## Al1 N1 (#186), shear displacement of 1/3[1-100] across the (0001) slip plane, glide-set plane
LDA on r2SCAN geometries results
remark: not checked against measurements
γus (normal relaxation only): 2485 mJ/m²
GSFE at full slip (normal relaxation only): 197 mJ/m²

## Al2O3 (R-3c), slip by 1/3[11-20] on (0001), between atomic planes 0.48 Å apart
DFT (r2SCAN) results
remark: not checked against measurements
γus (normal relaxation only): 4031 mJ/m²
fractional slip displacement at the energy maximum, relaxed only along the plane normal: 0.56
τ_max (relaxed only along the normal): 44.35 GPa

## NiSi2 (Fm-3m), slip by [100] on (001), between atomic planes 1.35 Å apart
PBEsol on r2SCAN geometries results
remark: not checked against measurements
γus (normal relaxation only): 1591 mJ/m²

## S1 Zn1 (#216), shear displacement of 1/2[1-10] across the (110) slip plane
PBEsol on r2SCAN geometries results
remark: not checked against measurements
unstable stacking fault energy γ_usf with in-plane relaxation also allowed: 1005 mJ/m²

## Al1 Ru1 (#221), slip on (100) with slip vector [001]
RPBE on r2SCAN geometries results
remark: not checked against measurements
γus (normal relaxation only): 1772 mJ/m²

## AuAl2 (Fm-3m), slip by [100] on (001), between atomic planes 1.50 Å apart
PBEsol on r2SCAN geometries results
remark: not checked against measurements
γus (normal relaxation only): 1356 mJ/m²

## Re (P63/mmc), slip by 1/3[-12-10] on (10-10), under 2% compressive biaxial strain in the plane
DFT (r2SCAN) results
remark: not checked against measurements
γus (normal relaxation only): 717 mJ/m²
fractional slip displacement at the energy maximum, relaxed only along the plane normal: 0.32
τ_max (relaxed only along the normal): 14.61 GPa

## Al1 As1 (#216), shear displacement of 1/2[110] across the (001) slip plane, cut between adjacent atomic planes with a spacing of 1.42 Å
LDA on r2SCAN geometries results
remark: not checked against measurements
γus (normal relaxation only): 2048 mJ/m²

## Al1 Rh1 (#221), shear displacement of 1/2[1-11] across the (110) slip plane, ε⊥ = −3% (tension positive), energies as enthalpies at the resulting constant normal stress
PBEsol on r2SCAN geometries results
remark: not checked against measurements; the energy rises all the way to the end
γus (normal relaxation only): 1634 mJ/m²

## Ga1 P1 (#216), shear displacement of 1/6[11-2] across the (111) slip plane, glide set, 3% normal compression of the slip plane, enthalpy-type fault energy at the fixed normal stress this strain produces
PBEsol on r2SCAN geometries results
remark: not checked against measurements
γus (normal relaxation only): 1563 mJ/m²
GSFE at full slip (normal relaxation only): 58.8 mJ/m²

## Mo1 Si2 (#139), slip on (011) with slip vector [100], slip between atomic layers 0.97 Å apart, 2% in-plane biaxial tension
PBEsol on r2SCAN geometries results
remark: not checked against measurements
γus (normal relaxation only): 1913 mJ/m²

## GaSb (F-43m), slip by 1/2[1-10] on (111), in the shuffle set, with 2×10²⁰ free electrons per cm³
LDA on r2SCAN geometries results
remark: not checked against measurements
γus (normal relaxation only): 882 mJ/m²

## Cu (#225), shear displacement of 1/6[11-2] across the (111) slip plane
DFT (r2SCAN) results
remark: not checked against measurements
γus (normal relaxation only): 187 mJ/m²
fractional slip displacement at the energy maximum, relaxed only along the plane normal: 0.53
τ_max (relaxed only along the normal): 3.80 GPa
GSFE at full slip (normal relaxation only): 48.4 mJ/m²

## Ti (#194), shear displacement of 1/3[-12-10] across the (10-11) slip plane
PBEsol on r2SCAN geometries results
remark: not checked against measurements
γus (normal relaxation only): 800 mJ/m²

## Pb1 Se1 (#225), shear displacement of 1/2[110] across the (001) slip plane, cut between adjacent atomic planes with a spacing of 3.09 Å
HSE06 on r2SCAN geometries results
remark: not checked against measurements
γus (normal relaxation only): 281 mJ/m²

## C (#227), shear displacement of 1/6[11-2] across the (111) slip plane, glide set, ε∥ = −2% (biaxial, in the slip plane, tension positive)
DFT (r2SCAN) results
remark: not checked against measurements
γus (normal relaxation only): 6516 mJ/m²
fractional slip displacement at the energy maximum, relaxed only along the plane normal: 0.5
τ_max (relaxed only along the normal): 158.07 GPa
GSFE at full slip (normal relaxation only): 177 mJ/m²

## C1 Mo1 (#187), shear displacement of 1/3[11-20] across the (0001) slip plane
LDA on r2SCAN geometries results
remark: not checked against measurements
γus (normal relaxation only): 4047 mJ/m²

## As1 Ga1 (#216), shear displacement of 1/2[1-10] across the (111) slip plane, shuffle set, 3% tensile strain normal to the slip plane, including work against the constant normal stress
DFT (r2SCAN) results
remark: not checked against measurements
unstable stacking fault energy γ_usf with in-plane relaxation also allowed: 1240 mJ/m²
normalized displacement at the GSFE curve maximum, with sideways relaxation also allowed: 0.5

## Ga1 N1 (#186), shear displacement of 1/3[1-100] across the (0001) slip plane, slip between the narrowly spaced planes (glide set), biaxial in-plane strain of +2%
LDA on r2SCAN geometries results
remark: not checked against measurements
γus (normal relaxation only): 1752 mJ/m²
GSFE at full slip (normal relaxation only): 47.1 mJ/m²

## Si (#227), shear displacement of 1/2[1-10] across the (111) slip plane, shuffle-set slip, 10×10²⁰ valence-band holes per cubic centimeter
DFT (r2SCAN) results
remark: not checked against measurements
unstable stacking fault energy γ_usf with in-plane relaxation also allowed: 1700 mJ/m²
normalized displacement at the GSFE curve maximum, with sideways relaxation also allowed: 0.5

## Al1 Ni1 (#221), shear displacement of 1/2[1-11] across the (110) slip plane, ε⊥ = −3% (tension positive), energies as enthalpies at the resulting constant normal stress
RPBE on r2SCAN geometries results
remark: not checked against measurements
γus (normal relaxation only): 955 mJ/m²
GSFE at full slip (normal relaxation only): 830 mJ/m²

## Cd1 Se1 (#216), shear displacement of 1/2[1-10] across the (111) slip plane, shuffle-set slip
LDA on r2SCAN geometries results
remark: not checked against measurements
γus (normal relaxation only): 491 mJ/m²

## Pt (#225), shear displacement of 1/2[1-10] across the (111) slip plane
LDA on r2SCAN geometries results
remark: not checked against measurements
unstable stacking fault energy γ_usf with in-plane relaxation also allowed: 340 mJ/m²

## Zr (P63/mmc), slip by 1/3[-12-10] on (10-10), under 2% compressive biaxial strain in the plane
PBEsol on r2SCAN geometries results
remark: not checked against measurements
γus (normal relaxation only): 85.5 mJ/m²